Simulation summary

Task: estimate the r2SCAN meta-GGA result for cubic CdPd2Sc (Fm-3m).
Answer: mean net atomic charge of Sc from Bader analysis 1.66 e, mean net atomic charge of Pd from Bader analysis -0.91 e and mean net atomic charge of Cd from Bader analysis 0.17 e

Task: estimate the r2SCAN meta-GGA result for monoclinic AuPtLa2 (P21/m).
Answer: second-order elastic constant C44 24.9 GPa, second-order elastic constant C55 14.3 GPa, second-order elastic constant C66 27.0 GPa, second-order elastic constant C15 6.3 GPa, second-order elastic constant C25 2.7 GPa and second-order elastic constant C35 -7.4 GPa

Q: What does HSE06 hybrid DFT give for monoclinic C15H21BrO2 (P21)?
A: The theoretical band gap is 5.0 eV.

Task: estimate the r2SCAN meta-GGA result for cubic AgPd12La4 (Im-3m).
Answer: unscreened Drude plasma frequency ħω_p 3.68 eV, energy of the lowest-lying plasmon 9.73 eV, fraction of incident sunlight absorbed by an opaque specimen 51 %, T_vis of a 10 nm film 23 % and mean imaginary dielectric constant ε₂ due to interband transitions at wavelengths of 800 to 2500 nm 15

Q: What does r2SCAN+rVV10 give for rhombohedral RhTlK2Br6 (R-3)?
A: The density of states effective mass for electrons is 4.0 m₀, the CB effective density of states at room temperature is 2e+20 cm⁻³, the energy distance from the lowest conduction band to the next is 0.00 eV, the mh is 5.1 m₀, the valence-band density-of-states effective mass is 10 m₀ and the 300 K effective density of valence-band states NV is 8.2e+20 cm⁻³.

Q: What does r2SCAN meta-GGA give for cubic OsSmBa2O6 (Fm-3m)?
A: The Ba 5p orbital occupancy per atom is 5.9, the occupied Ba 5p band centre relative to the VBM is -12.50 eV, the Sm 5d orbital occupancy per atom is 1.4, the occupied Sm 5d band centre relative to the VBM is -3.93 eV, the Os 5d orbital occupancy per atom is 5.2 and the occupied Os 5d band centre relative to the VBM is -4.51 eV.

Q: What does r2SCAN+rVV10 give for triclinic C14H9Cu2N5S2 (P-1)?
A: The second-order elastic constant C44 is 9.3 GPa, the second-order elastic constant C55 is 10.8 GPa, the second-order elastic constant C66 is 14.2 GPa, the second-order elastic constant C14 is -2.7 GPa, the second-order elastic constant C15 is -10.0 GPa and the second-order elastic constant C16 is 5.4 GPa.

Q: What does r2SCAN+U give for cubic TiNiSr2O6 (Fm-3m)?
A: The Sr-site Vzz is 0.00 ×10²¹ V/m², the Ni-site Vzz is 0.00 ×10²¹ V/m², the Ti-site Vzz is 0.00 ×10²¹ V/m², the O-site Vzz is 12.7 ×10²¹ V/m², the O-site field-gradient asymmetry parameter is 0.00 and the O NQCC (absolute value) is 7.84 MHz.